Calculated properties

With DFT (PBEsol), we obtain for the band of the bend of SiH bonded to three Si (4 modes per cell) at the reacting site before the step AsH3(g) → AsH2* + H* (at two bonded surface atoms (bare Si and bare Si)) on otherwise H-covered Si(110) (1.3 nm² cell) (remark: not checked against measurements; rough, from few k-points) an IR band intensity per simulation cell (sum over both field directions parallel to the surface) of 1100 km/mol.

Calculations on the band of the bend of OH bonded to Si (mixed with the Si-O stretch of OH bonded to Si; the higher in wavenumber of 2 such; one mode per cell) at the reacting site before the step O-H* + O-HfCl3* → (O)2HfCl2* + HCl (earlier: HfCl4 binds at O-H and loses Cl as HCl) on amorphous SiO2 surface model (OH coverage = 4.1 nm⁻²) (1.5 nm² cell) with DFT (PBEsol) (remark: not checked against measurements; one small patch, and a learned potential made the glass; rough, from few k-points) yield an IR band intensity per simulation cell (sum over both field directions parallel to the surface) of 180 km/mol.